When the W-Ti compound WTi₄ [C2/m] is calculated with r2SCAN, the calculated density is 7.439 g/cm^3, the average nearest-neighbor distance is 2.653 Å, the lattice parameter a is 13.31 Å, the b-axis length is 4.516 Å, the c-axis length is 2.842 Å and the cell angle beta (conventional cell) is 101.2 deg.
When the Nb-Rh-Co-Ni compound NbRhCo₂Ni₂ [Imm2] is calculated with r2SCAN, the calculated density is 9.772 g/cm^3, the average nearest-neighbor distance is 2.453 Å, the lattice parameter a is 4.611 Å, the b-axis length is 4.738 Å, the c-axis length is 6.706 Å and the average bond length from Ni to its 6 closest atoms is 2.359 Å.
We ran r2SCAN+D3(BJ) on the vanadium molybdenum tungsten oxide V₂MoWO₁₀ [P-4] (remark: not the ground state) and found that its calculated density is 4.957 g/cm^3, its average nearest-neighbor distance is 1.720 Å, its lattice parameter a is 6.550 Å, its average bond length from Mo to its 4 closest atoms is 1.765 Å and its average bond length from W to its 4 closest atoms is 1.773 Å.
We ran PBEsol on Sc₂GeSe₄ [C2/m] and found that its calculated density is 4.803 g/cm^3, its average nearest-neighbor distance is 2.662 Å, its lattice parameter a is 14.41 Å, its b-axis length is 3.836 Å, its c-axis length is 6.645 Å and its cell angle beta (conventional cell) is 115.8 deg.
We ran r2SCAN on Ta₂NbSi₂C₅ [P3m1] and found that its calculated density is 7.540 g/cm^3, its average nearest-neighbor distance is 1.982 Å, its lattice parameter a is 3.234 Å, its c-axis length is 13.88 Å and its mean Nb-site bond distance (CN = 4) is 2.067 Å.
We ran r2SCAN on the chromium nitride Cr₃N [P6₃22] and found that its calculated density is 7.055 g/cm^3, its average nearest-neighbor distance is 1.903 Å, its lattice parameter a is 4.634 Å, its c-axis length is 4.303 Å and its mean Cr-site bond distance (CN = 2) is 1.903 Å.
When the Ir-Sn-Pb compound Ir₃Sn₂Pb [R32] is calculated with r2SCAN, the calculated density is 14.17 g/cm^3, the average nearest-neighbor distance is 2.694 Å, the lattice parameter a is 6.989 Å, the c-axis length is 16.98 Å, the average bond length from Sn to its 6 closest atoms is 2.705 Å and the average bond length from Pb to its 6 closest atoms is 2.768 Å.
We ran PBEsol on Li₆SbAs [P4/mmm] and found that its calculated density is 3.176 g/cm^3, its average nearest-neighbor distance is 2.702 Å, its average bond length from Sb to its 8 closest atoms is 2.774 Å and its average bond length from As to its 8 closest atoms is 2.677 Å.